First-principles data

formula  symmetry  case  theory  remark  result
amorphous In-Ga-Zn oxide (In:Ga:Zn = 3:1:2)  -  In atom (bonded to 5 O; 3.72 Å from the defect) at an O vacancy holding one H (charge +1; as H on metal; the missing O was bonded to 3 In and 1 Zn; nearest metals Zn at 1.7 Å, In at 2.2 Å, In at 2.5 Å, In at 2.6 Å and In at 3.4 Å)  DFT (r2SCAN)  not checked against measurements; a learned potential made the glass; includes a lasting rearrangement of the glass; without the cell's charged background, about 0.2 eV higher per unit of positive charge; with the core hole its sign may differ  initial-state In 1s binding-energy shift (relative to its element's mean in the defect-free film) 0.44 eV; initial-state In 1s binding-energy shift (relative to the same atom without the defect) -0.10 eV
α-aluminum oxide  R-3c  sulfur diffusing interstitially, path: the lowest for long-range travel, charge -2  DFT (r2SCAN)  not checked against measurements  migration barrier 2.41 eV
bixbyite indium(III) oxide  -  copper diffusing interstitially, path: the lowest for long-range travel, charge +2  DFT-PBEsol  a rival form or path lies close; not checked against measurements  migration volume (positive if pressure raises the barrier) 4.7 Å³
amorphous 1:2:1 indium-gallium-zinc oxide  -  Ga atom (bonded to 4 O; 3.59 Å from the defect) at interstitial H (charge -1; as H on metal; nearest metals Ga at 1.5 Å, Ga at 2.7 Å, In at 2.8 Å, Ga at 3.0 Å and Ga at 3.0 Å)  DFT (r2SCAN)  not checked against measurements; a learned potential made the glass; usually not the lowest form at this charge; includes a lasting rearrangement of the glass; without the cell's charged background, about 0.2 eV higher per unit of positive charge; with the core hole its sign may differ  initial-state Ga 1s binding-energy shift (relative to its element's mean in the defect-free film) 0.32 eV; initial-state Ga 1s binding-energy shift (relative to the same atom without the defect) 0.06 eV